First-principles data

## monoclinic Zn5SSe2Te2 [Cm, #8], (010) slab, 6.1 Å slab
HISS results
remark: doubtful: the step to a band edge, which was taken from another method's bands, may not hold here
electron affinity χ: 3.31 eV